Ga2 La2 Si1 in No. 63
functional: DFT (r2SCAN)
formation enthalpy: -0.81 eV/atom

Bi1 F8 Tl5 in No. 166
functional: DFT (r2SCAN)
formation enthalpy: -2.02 eV/atom

Ba3Rh4Si16 in I4/mmm
functional: DFT (r2SCAN)
formation enthalpy: -0.38 eV/atom

C14H30N2O14 in No. 2
functional: r2SCAN+rVV10
formation enthalpy: -0.63 eV/atom

Cd3 Mn1 Te4 in No. 25
functional: r2SCAN+rVV10
formation enthalpy: -0.52 eV/atom

Ag1 Cu8 Se6 in No. 148
functional: DFT (r2SCAN)
formation enthalpy: -0.12 eV/atom

Ba2 Pd4 Sn3 Sr1 in No. 115
functional: DFT (r2SCAN)
formation enthalpy: -0.73 eV/atom

C15H13F in No. 9
functional: r2SCAN+rVV10
formation enthalpy: -0.08 eV/atom

Br8 K1 Tl1 V2 in No. 148
functional: r2SCAN+U+rVV10
formation enthalpy: -1.10 eV/atom

Ba1 Ni1 Sn6 in No. 166
functional: DFT (r2SCAN)
formation enthalpy: -0.22 eV/atom

V12Au3Si in Pmmm
functional: DFT (r2SCAN)
formation enthalpy: -0.21 eV/atom

cubic Ni3B7O13I boracite
functional: r2SCAN+U
formation enthalpy: -2.25 eV/atom

F11 Li1 O1 V4 in No. 1
functional: r2SCAN+U
formation enthalpy: -3.11 eV/atom

Cu1 F6 Ni2 in No. 136
functional: r2SCAN+U
formation enthalpy: -2.13 eV/atom

Pd8 Ru1 in No. 139
functional: DFT (r2SCAN)
formation enthalpy: 0.04 eV/atom

Ta2WSi2 in P4/mbm
functional: DFT (r2SCAN)
formation enthalpy: -0.45 eV/atom